{"compound": "YAgTe2", "space_group": "P212121", "method": "GGA-PBEsol", "bulk modulus B0 [GPa]": 46}
{"compound": "La2YGe", "space_group": "P4/mmm", "method": "PET-OMAD-S (machine-learned potential)", "bulk modulus B0 [GPa]": 48}
{"compound": "Sn5Se7", "space_group": "C2/m", "method": "SevenNet-l3i5 (machine-learned potential)", "bulk modulus B0 [GPa]": 22}
{"compound": "Cd4SSe2Te", "space_group": "P-4m2", "method": "PET-MAD-S 1.6 (machine-learned potential)", "bulk modulus B0 [GPa]": 47}
{"compound": "Cs₂KOBr", "space_group": "No. 123", "method": "GGA-PBEsol", "bulk modulus B0 [GPa]": 18}
{"compound": "NbPd₂Al", "space_group": "No. 123", "method": "MACE-MPA-0 (machine-learned potential)", "bulk modulus B0 [GPa]": 169}
{"compound": "ScTiAl6", "space_group": "Fm-3m", "method": "GGA-PBEsol", "bulk modulus B0 [GPa]": 101}
{"compound": "InAl₂P₂N", "space_group": "No. 119", "method": "PET-OMat-S (machine-learned potential)", "bulk modulus B0 [GPa]": 92}
{"compound": "Ge₃Si₂C", "space_group": "No. 156", "method": "GFN1-xTB (tight binding)", "bulk modulus B0 [GPa]": 86}
{"compound": "Ga₂AlN₂Sb", "space_group": "No. 8", "method": "r²SCAN", "bulk modulus B0 [GPa]": 89}
{"compound": "Ti₂As₃S", "space_group": "No. 99", "method": "GGA-PBEsol", "bulk modulus B0 [GPa]": 122}
{"compound": "BaNiCuSi", "space_group": "No. 186", "method": "GGA-PBEsol", "bulk modulus B0 [GPa]": 73}
{"compound": "WNb₆Pd", "space_group": "No. 139", "method": "HSE", "bulk modulus B0 [GPa]": 206}
{"compound": "BaCa₂Sr₃F₆", "space_group": "No. 12", "method": "GGA-PBEsol", "bulk modulus B0 [GPa]": 41}
{"compound": "Ca₂HgO₃", "space_group": "No. 166", "method": "GGA-PBEsol", "bulk modulus B0 [GPa]": 90}
{"compound": "AgLa₂C₃O₉F", "space_group": "No. 187", "method": "SevenNet-l3i5 (machine-learned potential)", "bulk modulus B0 [GPa]": 92}